DD-PBE0 on HSE06 geometries predicts that the Sn vacancy (V_Sn) in tetragonal rutile stannic oxide (charge -2, spin 1, about Ci symmetry, nucleus: Sn with 6 O at 2.04 to 2.07 Å, 3.96 Å from the atom with the most spin, mean of 2 alike) (remark: this charge is never the stable one; the isotropic part lacks core polarization) has an isotropic ¹¹⁹Sn hyperfine coupling a of 9.68 MHz and an axial ¹¹⁹Sn hyperfine coupling b (A∥ = a + 2b) of -0.22 MHz. r2SCAN on HSE06 geometries predicts that Sn on the Zn site (Sn_Zn) in B4 zinc(II) oxide (charge +1, spin 1/2, about C3v symmetry, nucleus: Sn with 4 O at 2.01 to 2.02 Å, part of the defect and with the most spin) (remark: probably depends on the cell's size; the isotropic part lacks core polarization) has an isotropic ¹¹⁹Sn hyperfine coupling a of -6979 MHz and an axial ¹¹⁹Sn hyperfine coupling b (A∥ = a + 2b) of -0.47 MHz. HSE06 hybrid DFT gives the O vacancy complexed with Sn on the Si site (V_O–Sn_Si) in alpha-quartz silicon dioxide (space group P3_221, no. 154) (charge +1, spin 1/2, about C1 symmetry, nucleus: Sn with 3 O at 1.93 to 1.95 Å, part of the defect and with the most spin) (remark: this charge is never the stable one; the isotropic part lacks core polarization) an isotropic ¹¹⁹Sn hyperfine coupling a of -13109 MHz and an axial ¹¹⁹Sn hyperfine coupling b (A∥ = a + 2b) of -359 MHz.